palladium ditelluride (PdTe2) [P-3m1] by LDA+SOC -> density of electronic states g(E) within roughly 0.2 eV on either side of the Fermi level 0.497 states/eV per atom, Fermi velocity averaged over the Fermi surface 6.273 10⁵ m/s
ordered Ge0.2Si0.8 [R-3m], -1% isotropic strain within the (0001) plane by Tersoff (force field) -> strain-induced change in total energy 2.728 meV per atom, mean in-plane normal stress in the tension-positive convention -2.150 GPa
Ga2Al3P2As3 [R3m], +3% [1-100] uniaxial strain, lateral dimensions fixed by DFT-LDA -> hole conductivity effective mass (directional harmonic mean) 0.184 m0
isoferroplatinum (Pt3Fe) by DFT-LDA (remark: not the ground state) -> net magnetic moment μ 1.05 μ_B/atom; vs experiment: Pt3Fe (disordered, Fm-3m): saturation moment per atom = 1 μB (disordered by plastic deformation, 24.9 at.% Fe)
elpasolite-type Cs2AgInF6, -1.5% strain applied along the [001] axis by HSE06@PBE -> calculated energy gap 3.98 eV
cubic BaF2 [Fm-3m] by GGA-PBE -> K0 54 GPa; vs experiment: bulk modulus = 58.4 GPa (single crystal, 298 K, from single-crystal elastic constants)
PdPtGeSi [Pmm2], in the PdNiGeSi lattice by GGA-PBEsol -> density of electronic states g(E) within roughly 0.2 eV on either side of the Fermi level 0.167 states/eV per atom, Fermi velocity averaged over the Fermi surface 8.463 10⁵ m/s
Ta5NbN6 [Cm], -3% strain applied along the [010] axis by PW91 (remark: doubtful) -> density of electronic states g(E) within roughly 0.4 eV on either side of the Fermi level 0.112 states/eV per atom
AlB3As4 [P-43m], -4.5% isotropic strain within the (001) plane by rSCAN -> electron effective mass 0.31 m0
Mo3S5Te, 2D sheet by GGA-PBE (remark: doubtful) -> ionisation energy 5.49 eV
epsilon-titanium hydride by GGA-PBEsol (remark: without LO-TO splitting) -> highest optical phonon frequency at Γ 1375 cm^-1
MnCuZnAl [P4mm] by MS2 -> density of electronic states g(E) within roughly 0.4 eV on either side of the Fermi level 0.409 states/eV per atom, spin polarization near the Fermi level -22.11 %, largest local spin magnetic moment μ_spin 2.960 μB
2H-Si0.5Ge0.5, -1% strain applied along the [1-100] axis by PW91 -> lowest optical phonon frequency at Γ (imaginary shown as negative) 69.59 cm^-1
Co3InSnS2 [R-3m], +1.5% biaxial strain in the (11-20) plane by rev-vdW-DF2 -> calculated energy gap 0.21 eV
Mo9PtNiCu [P4mm], +2.4% biaxial strain in the (001) plane by GGA-PBE -> density of electronic states g(E) within roughly 0.4 eV on either side of the Fermi level 0.802 states/eV per atom
PbSi3C2Ge2 [Cmm2], -1% strain applied along the [001] axis by GGA-PBE -> atomic volume 17.3 A^3/atom